Ti4VN4 (I4/m), (001) surface, 4.2 Å film by DFT (LDA) -> density of states within about 0.2 eV of the Fermi energy 0.728 states/eV per atom
Zr₂Ta₃Ge₄(010) slab (P2₁/c, no. 14), film thickness 3.5 Å by r2SCAN+SOC -> workfunction 4.1 eV
Ag₂ZnSiO₄ (Pc, no. 7), point defect As_{Zn}, site fraction 1/4 by hybrid DFT (HSE06) -> computed width of the largest electronic gap close to EF 2.038 eV, computed energy gap between occupied and unoccupied states 0.000 eV
pyrite-type PtN₂, point defect W_{Pt}, site fraction 1/8 by DFT (r2SCAN) -> total spin magnetic moment of the cell 2.098 μ_B, max. atomic spin moment ms 1.536 μ_B
Rb2H2SeO2Cl4 (Cmc21), F substituting for O (3-fold site), 1 in 8 by DFT (PBEsol) -> energy of substitution -0.1 eV
YScAlN₃ (Cm, no. 8) by hybrid DFT (HSE06) -> ΔHf -1.5 eV atom⁻¹
Ta₂TiNb₁₂ (I4/m, no. 87) by SevenNet-0 (machine-learned potential) -> incompressibility 171 GPa
AuCu₂Zn, (100)-cut slab, ~8 Å thick, outermost Au replaced by Hg by hybrid DFT (HSE06) (remark: doubtful) -> workfunction 4.4 eV
Y₂ScRh₃(100) slab (Cmmm, no. 65), film thickness 9.4 Å by hybrid DFT (HSE06) -> workfunction 3.7 eV
Rh2NiInB (P4/mmm) by PET-OMat-S (machine-learned potential) -> volume 13 Å^3/atom
ScGeSe₃ (Cmc2₁, no. 36), two-dimensional (2D) nanosheet, 1-layer slab by rVV10 -> ΔHf -0.8 eV atom⁻¹
MgCdZnSe₃(010) slab (Imm2, no. 44), film thickness 8.3 Å by r2SCAN+D3(BJ) -> ionisation energy 6.1 eV
Pd₃Au₇ (C2/m, no. 12), point defect Pt_{Au} (site 3 of 4), 14.3% Pt substitution by DFT (r2SCAN) -> density of states within about 0.4 eV of the Fermi energy 0.545 states/eV per atom
MgPb₂SnSe₄(010) slab (C2/m, no. 12), film thickness 4.2 Å by hybrid DFT (HSE06) -> ionisation energy 5.3 eV
Ba₂AlNbO₆ (Fm3̄m, no. 225), point defect Sn_{Nb}, site fraction 1/4 by DFT (r2SCAN) (remark: doubtful) -> total spin magnetic moment of the cell 0.332 μ_B, max. atomic spin moment ms 0.032 μ_B
CaLa₂Si₂ (P4/mbm, no. 127), neutral point defect Bᵢ, 30 atoms per supercell, pure elements as reference by MS-PBEl (remark: doubtful: it includes the strain energy of another functional's geometry) -> formation enthalpy 1.2 eV